| compound | case | functional | density of electronic states g(E) within roughly 0.2 eV on either side of the Fermi level [states/eV per atom] |
|---|---|---|---|
| hexagonal close-packed Mn | 10 GPa, hcp starting geometry | hybrid DFT (HSE06) | 0.838 |